Calculated properties

[DFT (PBEsol)] BaOsCoO₆ (barium osmium cobalt oxide) (P312): minimum optical phonon frequency ω_min at the Γ point (imaginary modes negative) = 85.60 1/cm
[DFT (PBEsol)] ordered MgS₀.₂₅Te₀.₇₅ (Pmn2₁), Se replacing S, sublattice concentration 1/4: energy of substitution = 0.37 eV
[hybrid DFT (HSE06)] V-Ni-Ga compound VNiGa₂ (P4/mmm): DOS within ~0.2 eV of EF = 0.302 states/eV per atom, avg. Fermi velocity vF = 5.921 10⁵ m/s
[HISS] Ba₂NiF₆ (barium nickel fluoride), (0001) thin film, about 9 Å thick, orientation given in the ordered crystal's axes, with calcium in place of the outermost barium: electron affinity = 1.09 eV
[hybrid DFT (HSE06)] Sc₄In₂O (scandium indium oxide) (I4/mmm): DOS within ~0.2 eV of EF = 0.217 states/eV per atom
[DFT (PBEsol)] Cd4Sn3GeAs8 (C2): V/N = 27.1 A^3/atom
[DFT (PBEsol)] Al₆NP₄As (Pm), neutral vacant Al site (site 4 of 6), 48-atom cell, chemical potentials of the pure elements (remark: doubtful): formation energy = 4.09 eV
[DFT (PBEsol)] Mn4FePtNi4 (P4/m), (110) surface, 4.7 Å film: surface energy σ = 2.27 J m-2
[DFT (r2SCAN)] Co2PdNi5 (R3m), (11-20) surface, 5.0 Å film: net spin moment = 1.05 Bohr magnetons per atom
[DFT (r2SCAN)] Sr-Au-Ga-Sn compound SrAuGa₂Sn (Imm2), (1 0 0) slab, slab thickness = 4.4 Å: surface energy σ = 0.75 J m-2
[PBEsol+DMFT] ZrO2 (Pca21), Fe substituting for Zr, 1 in 8: maximum long-time d-shell magnetic moment in the paramagnetic phase = 3.895 μB, largest instantaneous d-shell moment m_inst = 4.007 μB
[HSEsol] Au-In-Sn compound Au₃In₄Sn₂ (I-4m2): calculated bandgap energy = 0.00 eV